Computed values

CsI [Fm-3m], -3% biaxial strain in the (001) plane
functional: DFT-PBEsol
total energy per atom referenced to zero strain: 10.13 meV/atom
average in-plane normal stress (+ tensile, − compressive): -1.041 GPa

LaH₂F [P6/mmm], under uniaxial strain of +1.6% in the [112̄0] direction
functional: WC
total energy per atom referenced to zero strain: 1.186 meV/atom
uniaxial stress (tension positive): 1.557 GPa

Na2Zn2CSe [P4mm], +1.2% uniaxial strain along [001]
functional: PET-OMat-S (machine-learned potential)
total energy per atom referenced to zero strain: 0.257 meV/atom
uniaxial stress (tension positive): 0.321 GPa

In2Ga2PSb3 [Amm2], +2.4% biaxial strain in the (001) plane, other dimensions held
functional: PBE+D3
total energy per atom referenced to zero strain: 10.12 meV/atom
average in-plane normal stress (+ tensile, − compressive): 2.350 GPa

ordered MoS₁.₅Te₀.₅ [P6̄m2], +2% (0001) biaxial strain
functional: DFT (LDA)
total energy per atom referenced to zero strain: 12.21 meV/atom
average in-plane normal stress (+ tensile, − compressive): 5.073 GPa

vacancy-ordered double perovskite Cs2TeCl6 [Fm-3m], +1% biaxial strain in the (001) plane
functional: PET-MAD-S 1.6+D3(BJ) (machine-learned potential)
total energy per atom referenced to zero strain: 0.288 meV/atom
average in-plane normal stress (+ tensile, − compressive): 0.164 GPa

NbNO [I41md], -1% uniaxial strain along [110]
functional: DFT-PBEsol
total energy per atom referenced to zero strain: 0.728 meV/atom
uniaxial stress (tension positive): -1.728 GPa

antimony trisulfide, isolated sheet, uniaxial strain εyy = +2%, y in-plane and ⊥ shortest lattice vector
functional: DFT-PBEsol
total energy per atom referenced to zero strain: 0.246 meV/atom
uniaxial stress (tension positive): 0.240 N/m

Sn₂PtS₅Se [P3m1], under uniaxial strain of -0.5% in the [0001] direction
functional: DFT (LDA)
remark: doubtful: it includes the strain energy of another functional's geometry
total energy per atom referenced to zero strain: -0.584 meV/atom

Fe₂Co₃Ni₃ [Pmmm], +3% (001) biaxial strain
functional: MEAM (force field)
total energy per atom referenced to zero strain: 13.59 meV/atom
average in-plane normal stress (+ tensile, − compressive): 5.926 GPa

B1 lead telluride, -1% (110) biaxial strain
functional: GFN1-xTB (tight binding)
total energy per atom referenced to zero strain: 3.588 meV/atom
average in-plane normal stress (+ tensile, − compressive): -1.909 GPa

ordered Sn₀.₁₂₅Si₀.₃₇₅Ge₀.₅ [Pmm2], +2% (001) biaxial strain
functional: DFT-r2SCAN
total energy per atom referenced to zero strain: 7.698 meV/atom
average in-plane normal stress (+ tensile, − compressive): 2.653 GPa

rocksalt lanthanum nitride, under +4.5% shear between [110] and [001]
functional: DFT-r2SCAN
total energy per atom referenced to zero strain: 8.777 meV/atom
stress in shear: 3.379 GPa

zincblende gallium arsenide [F4̄3m], +1.5% (001) biaxial strain
functional: DFT-r2SCAN
total energy per atom referenced to zero strain: 3.840 meV/atom
average in-plane normal stress (+ tensile, − compressive): 1.770 GPa

TiW2 [Cmmm], +0.75% biaxial strain in the (001) plane
functional: MACE-MPA-0 (machine-learned potential)
total energy per atom referenced to zero strain: 2.056 meV/atom
average in-plane normal stress (+ tensile, − compressive): 2.686 GPa

wurtzite gallium phosphide [P6₃mc], under uniaxial strain of +1% in the [112̄0] direction
functional: SevenNet-0+D3(BJ) (machine-learned potential)
total energy per atom referenced to zero strain: 0.495 meV/atom
uniaxial stress (tension positive): 0.787 GPa

Cd₂AsCl [R3m], under biaxial strain of +2.4% in the (0001) plane, other dimensions fixed
functional: DFT-PBEsol
total energy per atom referenced to zero strain: 9.123 meV/atom
average in-plane normal stress (+ tensile, − compressive): 2.203 GPa

LuInGaAlO₆ [Cm], under uniaxial strain of -1.2% in the [010] direction
functional: PET-OMAD-S (machine-learned potential)
total energy per atom referenced to zero strain: 0.587 meV/atom
uniaxial stress (tension positive): -0.890 GPa

matlockite-type BaFI [P4/nmm], under uniaxial strain of -1.5% in the [110] direction
functional: DFT-PBE
total energy per atom referenced to zero strain: 0.525 meV/atom
uniaxial stress (tension positive): -0.365 GPa

hexagonal close-packed iridium, +1.5% (112̄0) biaxial strain
functional: MEAM (force field)
total energy per atom referenced to zero strain: 14.70 meV/atom
average in-plane normal stress (+ tensile, − compressive): 10.84 GPa

In₃GaSe₂S₂ [R3m], under biaxial strain of +2.4% in the (0001) plane, other dimensions fixed
functional: rev-vdW-DF2
total energy per atom referenced to zero strain: 8.102 meV/atom
average in-plane normal stress (+ tensile, − compressive): 1.992 GPa

ZrNb₄C₂N₃ [R3m], +1.6% (0001) biaxial strain
functional: PET-MAD-S 1.6 (machine-learned potential)
total energy per atom referenced to zero strain: 6.859 meV/atom
average in-plane normal stress (+ tensile, − compressive): 6.377 GPa

BaPbZr₂O₆ [Pmm2], under uniaxial strain of +0.5% in the [010] direction
functional: DFT-PBEsol
total energy per atom referenced to zero strain: 0.240 meV/atom
uniaxial stress (tension positive): 1.112 GPa

MoSi2-type OsAl₂, -0.8% (001) biaxial strain
functional: DFT-r2SCAN
total energy per atom referenced to zero strain: 2.242 meV/atom
average in-plane normal stress (+ tensile, − compressive): -3.297 GPa

ordered Hf₀.₂₅Ti₀.₇₅O₂ [Cm], -1.5% (001) biaxial strain
functional: GFN1-xTB (tight binding)
total energy per atom referenced to zero strain: 4.121 meV/atom
average in-plane normal stress (+ tensile, − compressive): -3.995 GPa

TlInAsBr [Fmmm], +2% (100) biaxial strain
functional: rVV10
remark: doubtful: it includes the strain energy of another functional's geometry
total energy per atom referenced to zero strain: -7.314 meV/atom

CoNiGeSi [Pm], under uniaxial strain of +1% in the [001] direction
functional: MACE-MPA-0 (machine-learned potential)
total energy per atom referenced to zero strain: 0.378 meV/atom
uniaxial stress (tension positive): 0.982 GPa

GaS, sheet, +3.6% biaxial strain in its plane
functional: DFT-PBEsol
total energy per atom referenced to zero strain: 21.60 meV/atom
average in-plane stress (tensile positive): 3.241 N/m

ordered Ta₀.₅Nb₀.₅Al₃ [Cmmm], -0.75% (010) biaxial strain
functional: MACE-MPA-0 (machine-learned potential)
total energy per atom referenced to zero strain: 2.151 meV/atom
average in-plane normal stress (+ tensile, − compressive): -3.058 GPa

BaPbHf₂O₆ [P4/mmm], -1% (001) biaxial strain
functional: DFT (LDA)
total energy per atom referenced to zero strain: 3.979 meV/atom
average in-plane normal stress (+ tensile, − compressive): -4.585 GPa

ordered ZnS₀.₇₅Te₀.₂₅ [Cm], -1% (001) biaxial strain
functional: DFT-r2SCAN
total energy per atom referenced to zero strain: 1.692 meV/atom
average in-plane normal stress (+ tensile, − compressive): -1.183 GPa

HfZrSiGeO₈ [I4̄m2], under uniaxial strain of -1.5% in the [110] direction
functional: PET-OMat-S (machine-learned potential)
total energy per atom referenced to zero strain: 1.129 meV/atom
uniaxial stress (tension positive): -2.097 GPa